First-principles data

Compound; Symmetry; Functional; Result
SrAg2GaGe; I4mm; PBEsol; "density of states within about 0.2 eV of the Fermi energy 0.405 states/eV per atom; polycrystalline shear modulus in the Voigt-Reuss-Hill approximation 30.88 GPa; Hill-averaged Young's modulus 80.75 GPa; c11 120.6 GPa; c12 23.51 GPa; c13 58.49 GPa"
Ta2AsP; Pmc21; HISS; density of states within about 0.2 eV of the Fermi energy 0.286 states/eV per atom